Crystal & Space group & Case & Method & Remark & Result \\
\hline
hydroxylated (0001) surface of hexagonal La$_2$O$_3$ with 10.0 OH groups per square nanometer & - & band of the O-H stretch of weakly hydrogen-bonded OH bonded to Hf and two La (one mode per cell) at the reacting site after the step O-H* + HfCl4 → O-HfCl3* + HCl, 1.2 nm² per periodic cell & rev-vdW-DF2 & one of several forms of this termination; the product may have lower forms & mean internuclear distance r of the bonds taking part in the stretch 0.980 Å \\
BAs (boron monoarsenide) & F-43m & Cd substituting for B at the As core of a 90° Shockley partial, Burgers vector 1/6⟨112⟩, line along ⟨110⟩, glide plane (111), core structure: glide set, with the double-period reconstruction, one defect per 13.5 Å of line & r²SCAN & this method missed its lab check in Si; the clean dislocation would itself be charged; includes the potential of a charged line, which depends on the cell & binding energy to the dislocation in charge state -1 (positive = attractive) 2.44 eV \\
InGaZnO$_4$ (indium gallium zinc oxide) & - & oxygen recoil atom, layered, Ga/Zn-ordered structure, axes b < a < c, bonded to 2 Ga and 2 Zn, 182-atom cell at 0 K, kicked about 3° off [010], 33° from pointing at a bonded neighbour, on a line that passes 0.2 Å from the O atom 3.3 Å ahead, one trajectory after a recoil of 17.2 eV & HSE06 on r2SCAN geometries & not checked against measurements & stored energy E$_{stored}$ of the displacement damage after structural relaxation 5.93 eV \\
monoclinic hafnium dioxide & P2$_1$/c & Pb substituting for Hf, charge +1, spin 1/2, about C1 symmetry, nucleus: O with 3 Hf at 2.04 to 2.16 Å, 2.72 Å from the atom with the most spin & HSE06 & - & smallest-magnitude principal value of the ¹⁷O hyperfine tensor 0.01 MHz; oxygen-17 hyperfine interaction tensor eigenvalue with the middle absolute value 0.41 MHz; principal component of A(¹⁷O) with the largest absolute value -37.5 MHz; core spin-polarisation contribution to A$_{iso}$(¹⁷O) 10.6 MHz \\
β-Ga2O3 & C2/m & Zn on Ga's site next to interstitial H, on the Ga site with 4 O neighbours at a mean 1.84 Å, net spin 1 μB at charge +1 and 0 μB at charge 0 & DD-r2SCAN & the host also self-traps holes; such values missed their lab check & vertical optical emission energy, defect to valence band, charge 0 before capture 0.23 eV; vertical optical ionization energy, hole to the valence band, initial charge state +1 2.85 eV \\
individual silver atom adsorbed on the (110) surface of molybdenum under an equibiaxial compressive strain of 3% & - & - & transition-state theory on RPBE with r2SCAN+rVV10's prefactor & not checked against measurements & hopping rate per path in the easiest direction at 25 °C 4.6e+09 s⁻¹; hopping rate per path in the easiest direction at 100 °C 1.3e+10 s⁻¹ \\
cleavage of CH$_3$C* into CH$_2$C* and H* on the Al/Cu-terminated (101) surface of θ-phase CuAl$_2$ & - & - & harmonic transition-state theory on r2SCAN+rVV10//rev-vdW-DF2 & the same calculation in rev-vdW-DF2 missed its lab check on barriers & log10(k$_1$/s⁻¹), forward step, T = 200 °C 4.2; log10(k$_1$/s⁻¹), forward step, T = 300 °C 5.7; log10(k$_1$/s⁻¹), forward step, T = 400 °C 6.7 \\
W_3 on the Ru(0001) surface with θ_H = 1 ML in fcc hollows & - & energetically lowest form found, including reactive binding to the surface & r2SCAN+rVV10 & this method missed its lab check; it reacts with the surface, and a lower structure may well be missing & E$_b$/n relative to isolated adatoms (positive = attractive) 1.32 eV \\
anatase TiO2 with 2 In for Ti and 1 W for Ti in 16 formula units & - & lowest arrangement found, stress-free, space group C2, the ideal anatase cell's axes a ≤ b & r2SCAN+rVV10 & not checked against measurements; includes local shifts around the defects & mean polar displacement Δ_Ti along a 0.009 Å; b component of the average Ti polar displacement 0.009 Å; polar displacement parallel to c averaged over titanium sites 0.000 Å \\
NH$_3$-covered Rh(100) & - & slab cell with a surface area of 1.16 nm² & optB88-vdW//rev-vdW-DF2 & at best metastable in rev-vdW-DF2; a forced packing, past saturation & E$_{ads}$ per adsorbate at 8.6 nm⁻² (average, negative = bound) -0.46 eV \\
hafnon (hafnium orthosilicate) & - & complex of Ti substituting for Hf and a vacancy on the O sublattice, charge +1, spin 1/2, about Cs symmetry, nucleus: O with 1 Si at 1.62 Å, 1 Ti at 2.07 Å and 1 Hf at 2.29 Å, 2.07 Å from the atom with the most spin, mean of 2 alike & HSE06 & the sign means little, as η is near 1 & ¹⁷O NQCC -3.05 MHz; η$_{EFG}$ 0.96 \\
ClF$_3$/Ge(100)-(2×1) with OH and H on opposite ends of each dimer and every OH on the same side of the row & - & molecular adsorption, coverage 0.78 nm⁻² & r2SCAN+rVV10 & at best metastable, as a reacted form is lower in r2SCAN+rVV10 & substrate deformation energy E$_{def}$,sub 0.16 eV; molecular deformation energy on adsorption 0.27 eV; adsorbate-surface interaction energy relative to the deformed fragments -1.35 eV; nonlocal correlation contribution to the adsorption energy (dispersion) -0.18 eV; change in vibrational zero-point energy (ZPE) due to adsorption 0.01 eV; highest harmonic wavenumber of the adsorbate 631 cm^-1 \\
reaction Co(iPr-dad)2* → Co(CH3CH(CH3)NCHCNCH(CH3)CH3)(iPr-dad)* + H* on Co/Si-terminated CoSi2(110) & - & iPr-dad: 1,4-diisopropyl-1,4-diazabutadiene & harmonic transition-state theory on rev-vdW-DF2 & this method missed its lab check on barriers & log10(k$_1$/s⁻¹), forward step, T = 200 °C 6.8; log10(k$_1$/s⁻¹), forward step, T = 300 °C 7.7; log10(k$_1$/s⁻¹), forward step, T = 400 °C 8.3; log10 of the reverse rate coefficient in s⁻¹ per surface site at 300 °C, for unit coverages of the reacting species -9.8; common logarithm of the reaction probability per molecule striking the surface from the gas at 300 °C -0.1 \\
amorphous 2:1:2 indium-gallium-zinc oxide & - & O atom (bonded to 2 In and 1 Ga; 3.57 Å from the defect) at an O vacancy (charge +2; the missing O was bonded to 1 In, 1 Ga and 1 Zn; nearest metals Zn at 2.7 Å, Zn at 2.7 Å, Ga at 2.8 Å, In at 3.1 Å and Ga at 3.6 Å) & r²SCAN & not checked against measurements; a learned potential made the glass; includes a lasting rearrangement of the glass; without the cell's charged background, about 0.2 eV higher per unit of positive charge; with the core hole its sign may differ & O 1s binding energy shift without final-state effects, relative to the O average in the defect-free film 0.46 eV; change in the atom's initial-state O 1s binding energy on introducing the defect 0.05 eV \\
4H-carborundum & - & complex of a C antisite on the Si site and a C antisite on the Si site, ground-state structure at each charge state q & DD-r2SCAN & not checked against measurements & trap level E$_t$ − E$_v$ (+/2+) 0.12 eV; pressure coefficient of ε(+2/+1) − E$_V$ -3 meV/GPa; pressure coefficient of the (+2/+1) transition level relative to the conduction band, as depth below the CBM 6 meV/GPa \\
clean (001) surface of Si$_{0.5}$Ge$_{0.5}$, 2×1-reconstructed & - & band of the wag of SiH2 bonded to C and Si (mixed with the Si-C stretch of CH3 bonded to Si; rock of CH3 bonded to Si; one mode per cell) at the reacting site after the step SiH3CH3(g) → SiH2CH3* + H* (at the two atoms of one dimer (bare Si and bare Si)), 2.5 nm² per periodic cell & PBEsol & not checked against measurements; the product may have lower forms; rough, from few k-points & integrated IR absorption intensity per cell, summed over both in-plane polarisations 22 km/mol \\
α-cristobalite SiO2(101) with 4.9 single silanols per nm² & - & O atom (in C9H17N2O3Ti; bonded to C and O) of the adsorbed product of the step O-Ti(C5H5)(NMe2)2* + O3 → O-Ti(NMe2)2(C5H5O3)* (earlier: TiCp(NMe2)3 binds at O-H and loses NMe2 as HNMe2), coverage 0.61 per nm² & HSE06 ΔSCF on r2SCAN+rVV10 geometries & its lab check passed, but had no case like this; the product may have lower forms; less sure, as electrons probably drifted into a level that the hole pulls down & binding energy E$_b$ of the oxygen 1s level with respect to the vacuum level of the surface without adsorbates (calibrated to one measured line) 539.35 eV; O 1s core-level shift with respect to the substrate line 1.40 eV \\
α-stannous oxide & P4/nmm & complex of F substituting for O and Na substituting for Sn, charge 0, atom: Na with 1 F at 2.22 Å and 3 O at 2.27 to 2.35 Å, part of the defect & r²SCAN & - & ground-state Bader charge of Na 0.87 e \\
hydroxylated α-Al$_2$O$_3$(0001), with 5.1 terminal OH and 5.1 bridging OH per nm² & - & reaction O-H* + SiH2Cl2 → O-SiH2Cl* + HCl (first ligand exchange), A$_{cell}$ = 1.37 nm² & HSE06-D3(BJ)//r2SCAN+rVV10 & not checked against measurements & E$_{ads}$ before reaction (negative = bound) -0.63 eV; net energy change from isolated reactants to isolated products -0.65 eV; reaction energy from isolated reactants to adsorbed products (before desorption) -0.77 eV; ΔE for desorption of the volatile product 0.13 eV \\
ZnO (zinc(II) oxide) & P6$_3$mc & B4 phase, fixed isotropic pressure 4 GPa, tensile axis [2-1-10], all other stresses relaxed, hydrostatic state as the reference for stress and strain & r²SCAN & - & strain enthalpy at 1% tensile strain 0.4 meV atom⁻¹; strain enthalpy at 2.5% tensile strain 2.5 meV atom⁻¹; strain enthalpy at 5% tensile strain 9.5 meV atom⁻¹; strain enthalpy at 7.5% tensile strain 20.6 meV atom⁻¹; strain enthalpy at 10% tensile strain 35.3 meV atom⁻¹; strain enthalpy at 12.5% tensile strain 52.8 meV atom⁻¹ \\
the reaction Ir(CH2CHCHCH2)(Cp)* → Ir(CH2CHCCH2)(Cp)* + H* on Ir(211) precovered with 7.7 O per nm² & - & 1.82 nm² cell & harmonic transition-state theory on RPBE//rev-vdW-DF2 & the barrier may be too high, as the path starts above the reactants' lowest state; may be too fast, as any rise to the separated fragments isn't counted; the reactant is unbound in this method, so this means little & log10(k$_1$/s⁻¹), forward step, T = 200 °C -0.6; log10(k$_1$/s⁻¹), forward step, T = 300 °C 1.8; log10(k$_1$/s⁻¹), forward step, T = 400 °C 3.4 \\
zinc-blende GaP & F-43m & Zr on Ga's site, charge -1, spin 1, about Td symmetry, nucleus: Ga with 4 P at 2.33 to 2.37 Å, 3.91 Å from the atom with the most spin, mean of 12 alike & DD-PBE0 on HSE06 geometries & a mean over unlike nuclei or directions; the isotropic part lacks core polarization & Fermi contact term for ⁶⁹Ga 121 MHz; dipolar hyperfine coupling T(⁶⁹Ga) (A∥ = A$_{iso}$ + 2T) 1.70 MHz \\
amorphous In-Ga oxide (In:Ga = 2:1) & - & O atom (bonded to 3 In and 1 Ga; 3.49 Å from the defect) at an O vacancy holding one H (charge +1; as H on metal; the missing O was bonded to 1 In and 2 Ga; nearest metals Ga at 1.8 Å, Ga at 2.0 Å, In at 2.6 Å, In at 3.3 Å and In at 3.3 Å) & r²SCAN & not checked against measurements; a learned potential made the glass; without the cell's charged background, about 0.2 eV higher per unit of positive charge; with the core hole its sign may differ & O 1s binding energy shift without final-state effects, relative to the O average in the defect-free film 0.07 eV; change in the atom's initial-state O 1s binding energy on introducing the defect 0.06 eV \\
β-ZrF4(100) with one added ZrF4 unit & - & reaction Zr(CO)* + CO(g) → Zr(CO)2* at the added Zr atom (originally bonded to 6 F), 1.54 nm² cell & ωB97M-V//r2SCAN+rVV10 & not checked against measurements & reaction energy for uptake of the ligand -0.37 eV \\
bare, unpassivated (-111) surface of the monoclinic polymorph of ZrO$_2$ & - & C atom (in CF; bonded to F, and to O and Zr of the surface) of reacted CF2 (split into CF (on O and Zr) and F (on Zr)), surface coverage 0.75 nm⁻² & r2SCAN on r2SCAN+rVV10 geometries & other products may be lower & Bader charge on C in the ground state 1.23 e \\
aqueous cleavage of the Si-O bond of Si(OH)3-OAl(OH)3⁻ (a cluster model of a silicate of Al) by acid hydrolysis with H3O⁺ & - & associative pathway, 3 additional explicit waters, etchant concentration 1 mol/L & r2SCAN-D4/SMD//B3LYP-D4 & this method missed its lab check; the metal has fewer neighbors than in many solids, so may react far more easily than its film; the metal may hold too few waters; forms with a further bridge, which can be much lower, were left out & log10 of the per-bond transition state theory rate in s⁻¹ at 25 °C in 1 M etchant -1.0 \\
a-Ga-Zn-O (cation ratio Ga:Zn = 5:1) & - & O atom (bonded to 2 Ga and 1 Zn; 3.61 Å from the defect) at interstitial H (charge -1; as a hydroxyl; nearest metals Zn at 2.5 Å, Ga at 2.5 Å, Ga at 2.6 Å, Ga at 2.6 Å and Ga at 2.8 Å) & LAK on r2SCAN geometries & such values missed their lab check; a learned potential made the glass; metals trap two of the electrons & C_Q (e²qQ/h) of ¹⁷O 5.25 MHz \\
C & Fd-3m & Mg on C's site next to interstitial H, in its lowest form at each charge & r²SCAN & the spin is unsure & trap level E$_t$ − E$_v$ (0/+) 0.77 eV; pressure coefficient of ε(+1/0) − E$_V$ -2 meV/GPa; pressure coefficient of the (+1/0) transition level relative to the conduction band, as depth below the CBM 7 meV/GPa \\
MoSe$_2$ (2H polytype, P63/mmc) containing 6.7×10²⁰ P atoms per cm³ on 2.08% of its Se lattice sites & - & bulk layered host at its undoped r2SCAN+rVV10 lattice constants, regularly spaced neutral dopants, without spin-orbit effects & HSE06 on r2SCAN+rVV10 geometries & this method missed its lab check; the sampled k-points may miss some valleys & hole optical effective mass 0.908 m₀; ħω_p 1.01 eV \\
gaseous Si(NMe2)(OEt) & - & name: (dimethylamido)(ethoxo)silicon & binary-encounter-Bethe (BEB) theory on Hartree-Fock orbitals with an ωB97M-V threshold & this method missed its lab check & peak total electron-impact ionisation cross-section 17.5 Å² \\
hydrogenated amorphous silicon, with 10% H (modelled as H12Si108) & - & reaction Si-H + CH3OH → Si-OCH3 + H2 of one molecule with one Si-H bond, at one 1.5 Å bond picked as typical, with the attacked Si bonded to H at 1.50, Si at 2.38, Si at 2.39 and Si at 2.41 Å, and the leaving H to 1 Si & rev-vdW-DF2 on r2SCAN+rVV10 geometries & barely checked against measurements; a learned potential made the glass; probably about 0.2 eV too low, to judge by coupled cluster on molecules & ΔE‡ relative to the molecule's lowest minimum beside the bond 2.37 eV \\
a-In-Zn-O (cation ratio In:Zn = 2:1) & - & O atom (bonded to 2 In and 1 Zn at 2.01 to 2.10 Å), quenched, defect-free, sample ID 8 & LAK on r2SCAN geometries & such values missed their lab check; a learned potential made the glass & C_Q (e²qQ/h) of ¹⁷O 5.07 MHz \\